{"formula": "single-silanol-terminated (101) surface of α-cristobalite SiO2 with a hydroxyl density of 4.9 nm⁻²", "case": "etch step (*NH)2(*O)SiF + HF(g) + NH3(g) → (*NH)2SiF2 + *OH + NH3(g) (HF breaking the Si-O back bond, with NH3 as the proton's relay; NH in place of two of the site's O neighbours), simulation cell of 1.63 nm²", "xc": "r2SCAN+rVV10", "remark": "the saddle covers only a later part of the step; charges from the smooth valence density", "Bader charge of the reacting O atom at the transition state [e]": -1.63, "Bader charge of the reacting Si atom at the transition state [e]": 3.18, "Bader charge of the reacting F atom at the transition state [e]": -0.82, "Bader charge of the reacting N atom at the transition state [e]": -1.33}